{"compound": "Sc2AlGa2N5", "space_group": "No. 160", "method": "LDA", "formation energy [eV/atom]": -1.58}
{"compound": "Y6ScInN8", "space_group": "P2/m", "system": "+1% biaxial strain in the (001) plane, other dimensions held", "method": "PBE", "hole mass (harmonic mean over directions) [m_e]": 0.438, "energy relative to the unstrained cell [meV/atom]": 3.319, "mean in-plane stress, positive in tension [GPa]": 3.890}
{"compound": "RbPrV4P4", "space_group": "No. 123", "method": "PBE", "formation energy [eV/atom]": -0.77}
{"compound": "CaMnF2I2", "space_group": "No. 166", "method": "PBE", "formation energy [eV/atom]": -1.63}
{"compound": "CdZn3Te4", "space_group": "Cm", "method": "PBEsol", "remark": "without LO-TO splitting", "highest zone-center phonon frequency [cm-1]": 181}
{"compound": "BiInGa2O6", "space_group": "No. 164", "method": "rSCAN", "remark": "doubtful: it includes the strain energy of another functional's geometry", "formation energy [eV/atom]": -1.73}
{"compound": "Mn5O8", "space_group": "C2/m", "system": "+2% biaxial strain in the (001) plane, other dimensions held", "method": "PBEsol", "remark": "doubtful: this method may have relaxed the cell to another structure than the given one", "net magnetic moment [μB/atom]": 0.08}
{"compound": "BaCd2S3", "space_group": "No. 65", "method": "PBEsol", "volume [Å³/atom]": 27.0}
{"compound": "ordered Hf0.5Zr0.5", "space_group": "No. 187", "method": "LDA", "density of states within about 0.2 eV of the Fermi level [states/eV per atom]": 0.948, "mean Fermi velocity [10⁵ m/s]": 3.040}
{"compound": "hcp Ag", "method": "SevenNet-0 (machine-learned potential)", "remark": "without LO-TO splitting", "highest zone-center phonon frequency [cm-1]": 155}
{"compound": "Sn3Se5S", "system": "two-dimensional crystal, +2% biaxial strain in its plane", "method": "revPBE", "remark": "doubtful", "electron affinity [eV]": 5.29}
{"compound": "AgAlC2O6", "space_group": "No. 148", "method": "MACE-MPA-0 (machine-learned potential)", "remark": "without LO-TO splitting", "highest zone-center phonon frequency [cm-1]": 1377}